{"formula": "(101)-oriented alpha-cristobalite SiO2 with 4.9 Q3 Si-OH surface sites per nm²", "case": "band of the rock of CH3 bonded to C (mixed with the twist of CH2 bonded to C and Zn; 2 modes per cell) at the reacting site after the step Hf-O-H* + ZnEt2 → Hf-O-ZnEt* + C2H6 (earlier: HfCl4 binds at O-H and loses Cl as HCl, then H2O replaces the grafted group's Cl with OH, releasing HCl (three times)), A_cell = 1.6 nm²", "xc": "r²SCAN+rVV10", "remark": "the product may have lower forms", "share of the named motion in the band [%]": 45}